Computed values

| crystal | space group | system | functional | remark | result |
|---|---|---|---|---|---|
| reaction Rh(CH2CHCHCH2)(Cp)* → Rh(Cp)* + CH2CHCHCH2* on Rh(211) precovered with 7.9 O per nm² | - | A = 1.78 nm² | RPBE//rev-vdW-DF2 | the surface itself rearranges; the layer rearranges into a higher form than its reference, and a lower one may exist; only an estimate, as no saddle converged; the reactant is unbound in this method, so this means little | activation barrier from the adsorbed reactant 0.21 eV |
| free-standing (101) slab of tetragonal (P42/nmc) ZrO2 with 6 cation layers | - | bare slab with 1 Ba replacing surface-layer Zr and 1 oxygen vacancy per 45 Å² in-plane cell, indices in the 3.6 × 3.6 × 5.2 Å basis | PBEsol on r2SCAN+rVV10 geometries | the same calculation in r2SCAN+rVV10 missed its lab check; includes the doped film's leaving its phase with the dopants in the middle | segregation energy from the film's middle (negative if favorable) -2.284 eV per Ba |
| Ni(CH2CHCH2)2 on a NiSi(010) surface terminated by both Ni and Si atoms (indexed with b < a < c) | - | - | detailed balance with unit sticking on optB88-vdW//rev-vdW-DF2 | the same calculation in rev-vdW-DF2 missed its lab check on binding energies; some starts fell apart, so it may be short-lived | log10 of the desorption rate constant in s⁻¹ (200 °C) -16.3; log10 of the desorption rate constant in s⁻¹ (300 °C) -10.1; log10 of the desorption rate constant in s⁻¹ (400 °C) -5.8 |
| alpha-quartz SiO2 | P3221 | Ga on Si's site next to P on Si's site, charge +1, spin 1/2, about C1 symmetry, nucleus: O with 1 Si at 1.60 Å and 1 Ga at 1.75 Å, 2.92 Å from the atom with the most spin | DD-PBE0 on HSE06 geometries | HSE06, which gave the structure, may spread the hole too far | isotropic ¹⁷O hyperfine coupling a -1.80 MHz; axial ¹⁷O hyperfine coupling b (A∥ = a + 2b) -5.62 MHz; quadrupole coupling eQVzz/h of ¹⁷O -5.91 MHz; net spin on the atom (in its Voronoi cell) 0.028 electrons |
| Ge(100)-(2×1), with one Cl on each dimer atom | - | recoil ejection of GeCl from the surface, kick 25° from the outward normal at a random open azimuth to the group GeCl as a whole, which has 3 Ge-Ge bonds to the surface and whose Ge lies 2.03 Å below the highest atom, 1.28 nm² cell at 0 K, one trajectory after a recoil of 6.356 eV, the departing fragment being the kicked atoms with any ligands that hung on them, less any that have broken away | r2SCAN molecular dynamics | - | kinetic energy of the departing fragment along the normal (at 18.79 fs) 4.38 eV; kinetic energy of the departing fragment along the normal (at 36.4 fs) 3.00 eV; kinetic energy of the departing fragment along the normal (at 61.09 fs) 2.01 eV; kinetic energy of the departing fragment along the normal (at 91.37 fs) 1.59 eV; kinetic energy of the departing fragment along the normal (at 122.53 fs) 1.28 eV; kinetic energy of the departing fragment along the normal (at 158.26 fs) 0.93 eV |
| dissociation of adsorbed H2O into adsorbed OH and H on CH2CHCHCH2-precovered Ru(0001) (2.0 CH2CHCHCH2 per nm²) | - | A = 1.02 nm² | rev-vdW-DF2 | - | O-H distance in the transition state (breaking bond) 1.42 Å; magnitude of the transition state's imaginary frequency (rigid slab) 1133 cm-1; net Bader charge on the adsorbate in the transition state -0.40 e; zero-point correction to the forward barrier -0.19 eV |
| the Mo vacancy on Mo/Si-terminated C11b MoSi2(103) | - | ideal cut | RPBE + transition-state theory with r2SCAN vibrations | the same calculation in r2SCAN missed its lab check on pure metals' adatoms; uses lower magnetic states in which it wasn't relaxed; this ideal face wouldn't be stable in equilibrium | log10 of the defect's own diffusion coefficient in cm²/s at 300 °C (along [010]) -22.1 |
| monoclinic HfO2 | P21/c | Sn on Hf's site next to Sn on Hf's site, charge +1, spin 1/2, about C1 symmetry, nucleus: Hf with 7 O at 2.03 to 2.21 Å, 2.18 Å from the atom with the most spin | HSE06 hybrid DFT | - | net spin on the atom (in its Voronoi cell) -0.012 electrons; net p spin on the atom (in its PAW sphere) -0.001 electrons; net d spin on the atom (in its PAW sphere) -0.012 electrons |
| amorphous TiSi2O6 | - | reaction Ti-O + NH3 → Ti-NH2 + H-O of one molecule with one Ti-O bond, at one 1.79 Å bond picked as typical, with the attacked Ti bonded to 4 O, and the leaving O to 1 Si and 1 Ti at an angle of 129° to the bond | rev-vdW-DF2 on r2SCAN+rVV10 geometries | the same calculation in r2SCAN+rVV10 missed its lab check on reaction energies; a learned potential made the glass; other bonds change too; the search is unsure in glasses with a metal; the attacked bond doesn't fully break | reaction energy (from the free gas and the empty glass, negative if favourable) 0.54 eV |
| amorphous In-Ga oxide (In:Ga = 3:1) | - | O atom (bonded to 3 In and 1 Ga; 2.84 Å from the defect) at an O vacancy (charge 0; the missing O was bonded to 3 In and 1 Ga; nearest metals In at 1.7 Å, In at 2.0 Å, Ga at 2.4 Å, In at 2.7 Å and In at 3.6 Å) | LAK on r2SCAN geometries | such values missed their lab check; a learned potential made the glass; the sign means little, as η is near 1 | quadrupole coupling C_Q of ¹⁷O 2.23 MHz |
| antiferrodistortive SrTiO3 | - | Ti-site W, charge +1, spin 1/2, about C1 symmetry, nucleus: W with 6 O at 1.88 to 1.97 Å, part of the defect and with the most spin | PBEsol on HSE06 geometries | transition-metal guests' couplings missed their lab check; some of the distortion may be the host's own; the orbital term is left out, and may be large; the isotropic part lacks core polarization | axial ¹⁸³W hyperfine coupling b (A∥ = a + 2b) -10.1 MHz |
| initially bare Si(100), with buckled dimers (p(2×2)), after adding 13.5 F per nm² | - | one impact of a neutral 25 eV Cl atom, incident along the normal, aimed at a point 0.1 Å from the highest Si atom, on a line that passes 1.30 Å from F 0.8 Å above the top and 1.50 Å from F 0.6 Å above the top, slab at 0 K, at the moment of the greatest force on the projectile | RPBE on r2SCAN geometries | not checked against measurements; one trajectory, not a mean | potential energy (relative to the slab at rest and the projectile far away) 13.43 eV |
| 2H-MoSe2:Sb (P63/mmc, 6.25% Se-site substitution, [Sb] = 2.0×10²¹ cm⁻³) | - | layered bulk, periodic dopants (q = 0), undoped r2SCAN+rVV10 cell, w/o SOC | r2SCAN on r2SCAN+rVV10 geometries | the same calculation in HSE06 missed its lab check | calculated change in the band gap on doping (between the host-like band edges) -0.102 eV |
| NbN | Fm-3m | constant hydrostatic P = 8 GPa, tension ∥ [111], other σij relaxed, σ and ε referenced to the state under P alone | r2SCAN meta-GGA | in r2SCAN the structure is unstable, or nearly so, even before it's strained | distance between the Nb-N neighbours that the load stretches most (at 22.5% tensile strain) 2.269 Å; distance between the Nb-N neighbours that the load stretches most (at 25% tensile strain) 2.286 Å; distance between the Nb-N neighbours that the load stretches most (at 27.5% tensile strain) 2.304 Å; distance between the Nb-N neighbours that the load stretches most (at 30% tensile strain) 2.321 Å; distance between the Nb-N neighbours that the load stretches most (at 32.5% tensile strain) 2.340 Å; distance between the Nb-N neighbours that the load stretches most (at 35% tensile strain) 2.360 Å |
| amorphous Al2O3 on an amorphous SiO2 substrate | - | O atom (bonded to 3 Al at 1.71 to 1.84 Å; 2.3 Å from the defect's centre; 2.8 Å into the amorphous Al2O3 from the interface) at an O vacancy (charge +2; 2.6 Å into the amorphous Al2O3 from the interface) in a stack | r2SCAN ΔSCF on HSE06 geometries | atoms' shifts narrowly missed their lab check; one small model of the interface; not converged with the cell's size | core-level O 1s binding-energy shift (relative to the same atom without the defect) 2.32 eV |
| beta-Ga2O3 | - | vacancy–F defect pair (V_Ga–F_O), with the Ga site 4-coordinated by O (⟨d⟩ = 1.84 Å) and the O site 3-coordinated by Ga (⟨d⟩ = 1.91 Å), net spin moment 3 μ_B at q = +1, 2 μ_B at q = 0, q = 0 metastable | DD-r2SCAN | the spin is unsure; such values missed their lab check | emission width at 0 K (electron capture at charge +1) 0.61 eV |
| F migration at Mo(111) (toward the bulk) | - | weakest-bound F_ads of 5 per cell (9.7 atoms nm⁻²), starting in the first 2.15 Å below the surface and ending 2.15–4.3 Å below it, both at minimum-energy sites, coadsorbates staying on the surface | BEEF-vdW + harmonic transition-state theory on rescaled rev-vdW-DF2 geometries and vibrations | not checked against measurements; metastable, as a structure with another adatom moved lies lower | log10 of the rate constant in s⁻¹ (200 °C) 9.2; log10 of the rate constant in s⁻¹ (300 °C) 9.8; log10 of the rate constant in s⁻¹ (400 °C) 10.3 |
| α-Al2O3 | - | Ga–C defect pair (Ga_Al–C_O), charge +3, spin 1/2, about C1 symmetry, nucleus: O with 1 C at 1.40 Å and 3 Al at 1.90 to 2.21 Å, 1.4 Å from the atom with the most spin | r2SCAN on HSE06 geometries | in a test radical the isotropic part was over 25% off the all-electron value | isotropic ¹⁷O hyperfine coupling a -17.2 MHz; axial ¹⁷O hyperfine coupling b (A∥ = a + 2b) -14.7 MHz |
| amorphous phase of In-Ga-Zn-O with 1:3:6 cation stoichiometry | - | Ga atom (neighbours O at 1.83, 1.83, 1.85 and 1.93 Å; nearest metal Ga at 3.01 Å; 2.48 Å from the defect) at interstitial H (charge +1; as a hydroxyl; nearest metals Ga at 2.4 Å, Ga at 2.5 Å, Zn at 2.8 Å, In at 3.4 Å and Zn at 3.5 Å) | HSE06 ΔSCF on r2SCAN geometries | not checked against measurements; a learned potential made the glass; without the cell's charged background, about 0.2 eV higher per unit of positive charge | core-level Ga 2p binding-energy shift (relative to its element's mean in the defect-free film) 0.45 eV |
| uncovered (111) face of copper | - | surface Cu atom (bonded to 9 Cu, and to N and Co of the adsorbate; 0.1 Å below the adsorbate-free surface's top heavy atom) beside intact adsorbed Co(CO)3(NO), coverage = 1.14/nm2 | PBEsol ΔSCF on r2SCAN+rVV10 geometries | its lab check passed, but had no case like this | core-level Cu 2p3/2 binding energy (from the Fermi level, calibrated to one measured line) 932.98 eV; core-level Cu 2p3/2 binding-energy shift (relative to the substrate's own line) 0.17 eV |
| zinc-blende ZnS | F-43m | interstitial H, charge +1, C3v symmetry, local vibrational mode: the 3rd highest of 4 found about its light atoms, 2-fold degenerate, in a phonon gap | r2SCAN meta-GGA | its lab check passed, but had no case like this; less sure, as it changed much with one k-point | isotope shift of the harmonic wavenumber (D in place of the defect's H) -13.8 cm-1; harmonic H/D wavenumber ratio (D in place of the defect's H) 1.059 |
| 4H-SiC | - | Si-site Au, 4H polytype, charge -2, spin 1/2, on the hexagonal site of Si, about Cs symmetry, nucleus: C with 4 Si at 1.87 to 1.90 Å, 4.76 Å from the atom with the most spin, mean of 2 alike | DD-PBE0 on HSE06 geometries | - | isotropic ¹³C hyperfine coupling a 13.0 MHz; axial ¹³C hyperfine coupling b (A∥ = a + 2b) 5.25 MHz; net spin on the atom (in its Voronoi cell) 0.045 electrons |
| InP | F-43m | Fe on In's site at the coherent twin boundary on (111), a rotation twin, charge 0 | HSE06 on r2SCAN geometries (VASP) | not checked against measurements | segregation energy (on the site nearest the fault plane, negative if bound) -0.006 eV |
| P21/c monoclinic phase of HfO2 with Y dopants on 3.12% of cation sites and V co-dopants on 3.12% | - | zero stress, one Hf30YVO64 special quasirandom structure (SQS) | HSE06 hybrid DFT | not checked against measurements | shortest edge of the pseudocubic cell 5.130 Å; middle edge of the pseudocubic cell 5.161 Å; longest edge of the pseudocubic cell 5.327 Å |
| hexagonal La2O3 | P-3m1 | F on O's site next to Ge on La's site, in its lowest form at each charge | DD-r2SCAN | not checked against measurements | lowest principal value of the elastic dipole (positive if it expands the crystal) (charge 0) -0.2 eV; middle principal value of the elastic dipole (positive if it expands the crystal) (charge 0) 0.8 eV; highest principal value of the elastic dipole (positive if it expands the crystal) (charge 0) 5.4 eV |
| the aqueous cleavage of the Al-N bond of AlCl2(H2O)-NH2 (a cluster model of AlN) by HBr | - | 3 further explicit waters, etchant at 1 mol/L, its parts already together, a path on which the metal first binds the new group | ωB97M-V/C-PCM//B3LYP-D4 | this method missed its lab check; the metal has fewer neighbors than in many solids, so may react far more easily than its film; the metal may hold too few waters; ωB97M-V's barriers on metals are below measured ones | Gibbs energy barrier at 25 °C (largest rise from the reactants or any minimum reached first) 93.7 kJ/mol; log10 of the Eyring rate per bond in s⁻¹ (25 °C, 1 mol/L of preassociated etchant) -3.6 |
| amorphous In-Zn-O with In:Zn = 5:1 | - | O atom (bonded to 4 In at 2.13 to 2.32 Å), sample 5, generated by quenching, no defect introduced | HSE06 on r2SCAN geometries | such values missed their lab check; a learned potential made the glass | quadrupole coupling C_Q of ¹⁷O -3.52 MHz |
| diffusion of the pair of substitutional Ti and a vacancy on Al sites along the Σ5 (310)[001] symmetric tilt grain boundary in CsCl-type RhAl | - | - | RPBE | not checked against measurements | segregation energy from the same defect in bulk RhAl (negative if bound) -0.69 eV |
| interstitial hydrogen in amorphous indium tungsten oxide (In:W = 5:1) | - | 165-atom cell, configuration 2, Fermi energy at the conduction band edge, ½H2 reference | HSE06 hybrid DFT | a learned potential made the glass; the activation energy is too high, to judge by measurements on In-Ga-Zn oxides | lowest formation energy plus long-range migration barrier (charge +1) 0.64 eV |
| amorphous Al2O3 on an amorphous InGa3Zn2O8 substrate | - | O atom (bonded to 1 Ga at 1.84 Å and 2 Zn at 1.89 to 1.92 Å; 2.7 Å from the defect's centre; 1.4 Å into the amorphous InGa3Zn2O8 from the interface) at a Ga vacancy with added H (charge -2; 1.6 Å into the amorphous InGa3Zn2O8 from the interface) in a stack | HSE06 ΔSCF | atoms' shifts narrowly missed their lab check; one small model of the interface; includes a wider rearrangement of the stack; atoms move off their sites | core-level O 1s binding-energy shift (relative to the mean line inside the amorphous InGa3Zn2O8 without the defect) -1.47 eV |
| gaseous PtOCl | - | name: chlorooxoplatinum | G0W0@ωB97X-D3(BJ)//ωB97X-D3(BJ) | not checked against measurements; a ground state's spin is unsure; spin-contaminated | binding energy of occupied level 13 (counted from the highest, with levels of like energy grouped) 14.2 eV; binding energy of occupied level 14 (counted from the highest, with levels of like energy grouped) 15.1 eV; binding energy of occupied level 15 (counted from the highest, with levels of like energy grouped) 15.8 eV; binding energy of occupied level 16 (counted from the highest, with levels of like energy grouped) 16.3 eV; binding energy of occupied level 17 (counted from the highest, with levels of like energy grouped) 16.6 eV; binding energy of occupied level 18 (counted from the highest, with levels of like energy grouped) 25.5 eV |
| amorphous Ga-Zn-O with Ga:Zn = 1:5 | - | O atom (bonded to 1 Ga and 2 Zn; 3.02 Å from the defect) at an O vacancy (charge +2; the missing O was bonded to 1 Ga and 3 Zn; nearest metals Zn at 1.8 Å, Zn at 2.1 Å, Zn at 2.3 Å, Ga at 2.5 Å and Zn at 3.2 Å) | r2SCAN meta-GGA | not checked against measurements; a learned potential made the glass; without the cell's charged background, about 0.2 eV higher per unit of positive charge; with the core hole its sign may differ | initial-state O 1s binding-energy shift (relative to its element's mean in the defect-free film) -0.31 eV; initial-state O 1s binding-energy shift (relative to the same atom without the defect) -0.08 eV |